Simulation summary

Formula  Symmetry  Case  Method  Remark  Result
Mo2N  I41/amd  free-standing 0.79 nm thick (001) film, 12 atomic layers, 300 K, current along the more conductive in-plane <100> axis  PBEsol on rescaled r2SCAN geometries  not checked against measurements  width-normalised Sharvin conductance G$_{Sh}$/W 7.13 G₀/nm; ballistic conductance per unit area 0.701 ×10¹⁵ S/m²; ballistic conductance per unit area relative to bulk 0.735; (σ/τ)/(σ/τ)_bulk at equal constant τ 0.925
gaseous PtO  -  name: platinum monoxide  r2SCAN-D4//ωB97X-D3(BJ)  the singlet is spin-contaminated, so the true gap is probably about twice this  E$_{el}$(S = 0) − E$_{el}$(S = 1) 0.31 eV
non-crystalline In–Ga–Zn oxide with [In]:[Ga]:[Zn] = 10:1:1  -  O atom (bonded to 2 In and 1 Ga; 2.70 Å from the defect) at interstitial H (charge +1; as a hydroxyl; nearest metals In at 2.6 Å, In at 2.7 Å, In at 2.7 Å, Ga at 2.9 Å and In at 3.0 Å)  r²SCAN  not checked against measurements; a learned potential made the glass; without the cell's charged background, about 0.2 eV higher per unit of positive charge; with the core hole its sign may differ  initial-state O 1s core-level binding energy shift relative to the O average in the defect-free film 0.55 eV; defect-induced initial-state shift in the O 1s binding energy of the same atom 0.05 eV
gas-phase reaction SiF(CH3)3 → SiF(CH2)(CH3) + CH4  -  -  transition-state theory on PBE0-D3(BJ) with Lindemann falloff  the same calculation in ωB97M-V missed its lab check on main-group rates  log10 of the first-order rate constant in s⁻¹ at 300 °C under 100 Pa of N$_2$ -18.9
BN  F-43m  C on N's site next to interstitial H, in its lowest form at each charge  r²SCAN  the pair may not be bound; not checked against measurements  defect relaxation volume in charge state -2 at E$_F$ = E$_{VBM}$ 7.3 Å^3; relaxation volume for q = -2, E$_F$ at the CBM 6.2 Å^3; lower bound over defect orientations of the formation energy change per unit tensile biaxial strain in the (001) plane, charge -2, Fermi level at VBM -287 meV/%; (dE_f/dε_∥)_max over orientations, (001) biaxial strain, tension positive, q = -2, E$_F$ = E$_{VBM}$ -265 meV/%; lowest slope of formation energy vs. tensile strain among defect orientations, uniaxial stress along [110], charge -2, Fermi level at the valence band maximum -164 meV/%; strain coefficient of the formation energy (tension positive) for uniaxial loading along [110] with free lateral relaxation, most positive over orientations, charge -2, Fermi level at E$_V$ -124 meV/%
cyclo[CH2CH2CHCHCH] adsorbed on Ru(10-11)  -  -  RPBE//rev-vdW-DF2  the same calculation in rev-vdW-DF2 missed its lab check  formation energy referenced to gas-phase CH$_4$ and H$_2$ 5.24 eV
tantalum substituted for niobium at the 180° domain wall on the (11-20) plane of LiNbO$_3$ (space group R3c)  -  on the Y wall with the defect in charge state 0 at (0, 0, 0) of the paraelectric parent's rhombohedral cell, one defect every 82 Å² of wall  HSE06 on r2SCAN+rVV10 geometries  not checked against measurements  energy of attraction between the defect and the domain wall (negative if they repel) 0.046 eV; magnitude of ΔE between the domains on either side of the wall 0.000 eV
interstitial O$_2$ in amorphous In-Ga-O (In:Ga = 1:1)  -  charge -2, as a peroxide ion, with O bonded to Ga at 2.00 Å, In at 2.19 Å, and O bonded to In at 2.22 Å, In at 2.34 Å, In at 2.40 Å  r²SCAN  a learned potential made the glass  oxygen–oxygen bond length 1.462 Å; highest defect-mode frequency in the harmonic, fixed-host approximation 921 cm-1; average Bader charge of those O atoms -0.71 e
cubic InP  F-43m, No. 216  Sb at the In position (SbIn), q = +1, spin S = 1/2  r²SCAN  -  Sb displacement from the ideal lattice site 0.01 Å
Rh  Fm-3m, No. 225  tensile axis [111], superimposed isotropic tension held at 2 GPa, remaining stresses relaxed, with the hydrostatically expanded crystal as the stress and strain reference  r²SCAN  run without spin, though a magnetic state lies lower at the highest stress; past the first instability in r2SCAN  volume strain ε$_V$ in tension at ε = 10% 6.5 %; volume strain ε$_V$ in tension at ε = 12.5% 8.2 %; volume strain ε$_V$ in tension at ε = 15% 9.9 %; volume strain ε$_V$ in tension at ε = 17.5% 11.7 %; volume strain ε$_V$ in tension at ε = 20% 13.5 %; volume strain ε$_V$ in tension at ε = 22.5% 15.3 %
interstitial C near the SiO$_2$/4H-SiC interfaces on both polar faces  -  0.7 Å into the 4H-SiC from interface 2, the C face, (000-1), of 4H-SiC against SiO2, bonded to 1 C + 3 Si at charge +2, bonded to 1 C + 1 H + 2 Si at charge -2  HSE  one site in one model; the defect moves or rebonds away from this site; its depth differs with its charge  net magnetic moment (spin only) in charge state -1 1 μ_B; shortest bond distance from the C atom, to a neighbouring H, charge state -1 1.076 Å; intrinsic atomic orbital charge, C atom, q = -1 -0.52 e; highest Hirshfeld atomic spin density, on C, q = -1 0.52 μ_B
Ta$_2$Si  I4/mcm, No. 140  Ta lattice sites left vacant at random, c = 6.2/100 per lattice site, or 9% relative to Ta sites only, static ions, directional average  PBEsol + Kubo-Greenwood  not checked against measurements; spin-orbit coupling, which is left out, would probably raise it  ρ$_0$ 130 uOhm cm; specific residual resistivity of the defects ρ$_0$/c 21 μΩ cm per % of sites
reactant complex (RC) for the ligand-exchange reaction ScBr$_3$ + Al(CH$_3$)$_2$Cl → ScBr$_2$Cl + Al(CH$_3$)$_2$Br in the gas phase  -  singlet spin state  r2SCAN-D4//ωB97X-D3(BJ)  not checked against measurements  relative enthalpy at 298 K (vs. separated reactants) -129.8 kJ/mol
RuCp2 adsorbed on β-Si3N4(0001) with 6.0 OH and 6.0 NH per nm²  -  adsorbed without dissociation, 0.67/nm²  r2SCAN+rVV10  not checked against measurements; the surface is metastable, as it has a lower form  E$_{ad}$ (negative values indicate attraction to the surface) -0.64 eV
hydrolytic cleavage of the silicon–nitrogen bond of the SiCN model compound Si(CH$_2$SiH$_3$)(OH)$_2$-NHSiH$_3$ by H$_3$O⁺ in aqueous acid  -  3 additional explicit water molecules, 1 M etchant, associative mechanism  LC-ωPBE-D3(BJ)/SMD//B3LYP-D4  this method missed its lab check; ωB97M-V's Si-N barriers are far below those from measured etch rates  ΔG‡(25 °C, largest rise from reactants or any earlier minimum) 45.5 kJ/mol; log10 of the Eyring rate constant per bond (s⁻¹) at 25 °C and 1 M etchant 4.8
Ruddlesden-Popper Sr2TiO4 with 2 Ca for Sr in 4 formula units  -  lowest arrangement found, stress-free, space group Cm, the ideal Ruddlesden-Popper cell's axes a ≤ b  PBEsol on r2SCAN+rVV10 geometries  this method missed its lab check; its symmetry isn't settled  high-frequency dielectric constant along a 5.14; ion-clamped dielectric constant along b 5.15; ε^∞_cc 4.83
gas-phase dissociative electron attachment e⁻ + SnHEt3 → SnEt3 + H⁻  -  -  ωB97M-V//ωB97X-D3(BJ)  not checked against measurements  minimum energy thermochemically required for the reaction at 0 K 2.45 eV
monoclinic HfO2  P21/c  N on O's site next to Sr on Hf's site, charge +3, at a 3-fold site of O, C1 symmetry, local vibrational mode: the 2nd highest of 2, mainly a stretch of O-N  r²SCAN  its lab check passed, but had no case like this  mode frequency (harmonic) 1173 cm-1; harmonic vibrational frequency with the defect's ¹⁴N replaced by ¹⁵N 1150 cm-1; harmonic wavenumber after ¹⁶O → ¹⁸O isotopic substitution of one oxygen atom 1.28 Å from the defect's nitrogen 1148 cm-1
amorphous oxide of In and Zn in the atomic ratio 1:3  -  Zn atom (bonded to 3 O; to 4 O without the defect; 2.70 Å from the defect) at interstitial H (charge -1; as a hydroxyl; nearest metals Zn at 2.3 Å, Zn at 2.4 Å, In at 2.7 Å, Zn at 2.7 Å and Zn at 2.8 Å)  r²SCAN  not checked against measurements; a learned potential made the glass; it may ionize in a larger cell; metals trap two of the electrons, and in HSE06 such forms are almost never as stable as charge +1; without the cell's charged background, about 0.2 eV higher per unit of positive charge; with the core hole its sign may differ  initial-state Zn 1s core-level binding energy shift relative to the Zn average in the defect-free film 0.77 eV; defect-induced initial-state shift in the Zn 1s binding energy of the same atom 0.69 eV
dissociation of adsorbed CH$_3$C into adsorbed CH$_3$ and adsorbed atomic carbon on the Si-terminated (111) surface of C54 TiSi$_2$  -  -  rev-vdW-DF2  this method missed its lab check  E$_{TS}$ − E$_{IS}$, with the adsorbed reactant as initial state 1.25 eV
solid Hf(C7H7)(C5H4Me) (C7H7 has SMILES C1=CC=C[CH-]C=C1)  -  molecular crystal, space group P21/c, 4 formula units per primitive cell, hypothetical packing copied from the Zr analogue  rev-vdW-DF2  -  average Hf–C bond length 2.373 Å; nearest C–H distance between neighboring molecules 2.56 Å; shortest intermolecular hydrogen–hydrogen contact distance 2.17 Å; shortest intermolecular carbon–carbon contact distance 3.49 Å
gas-phase reaction TaCp(CO)4 → TaCp(CO)3 + CO  -  -  ωB97M(2)//PBE0-D3(BJ)  not checked against measurements; a ground state's spin is unsure  enthalpy change for the reaction at 298 K 213.0 kJ/mol
substitutional W on the Pt site in freestanding 1T-PtSe$_2$ monolayer  -  -  rev-vdW-DF2  such values missed their lab check  transition level ε(+/0) measured from the VBM 0.61 eV; transition level ε(+/0) measured down from the CBM 0.70 eV; ε(+1/0) − E$_{vac}$ -5.25 eV; transition level ε(0/-) measured from the VBM 1.37 eV; transition level ε(0/-) measured down from the CBM -0.07 eV; ε(0/-1) − E$_{vac}$ -4.49 eV
gas-phase dissociative ionization e⁻ + CoCp(CO)(PH3) → CoCp(PH3)⁺ + CO + 2 e⁻  -  -  r2SCAN-D4//ωB97X-D3(BJ)  not checked against measurements; the double hybrid and the other functionals disagree  minimum energy thermochemically required for the reaction at 0 K 8.50 eV